* hydroxylated anatase TiO2(001), with 4.7 terminal OH per nm², surface Ti atom (bonded to 5 O, and to Cl of the adsorbate; 1.6 Å below the adsorbate-free surface's top heavy atom; one of 2 alike) beside intact adsorbed SiCl4, coverage 0.78 per nm²: r²SCAN ΔSCF on r²SCAN+rVV10 geometries (remark: its lab check passed, but had no case like this; the real surface's full reconstruction is left out; less sure for a transition metal in a compound) titanium 2p3/2 core-electron binding energy shift (ΔCEBE) from the same level in the substrate -0.06 eV, initial-state term of ΔE<sub>B</sub>(Ti 2p3/2) relative to the substrate line -0.11 eV, final-state contribution to the Ti 2p3/2 core-level shift relative to the substrate peak 0.05 eV